Calculated properties

r2SCAN gives Tl2ScInF6 (R-3) a r2SCAN gap without the coupling of 2.88 eV.

When In2S3 (β, I41/amd) is measured, the band gap is 2.1 eV (indirect). r2SCAN predicts that In2S3 (C2/m) has a r2SCAN gap without the coupling of 1.33 eV.

r2SCAN gives SrSc2O4 (C2/c) a r2SCAN gap without the coupling of 4.60 eV.

r2SCAN predicts that C13H13NO2S (P-1) has a r2SCAN gap without the coupling of 2.87 eV.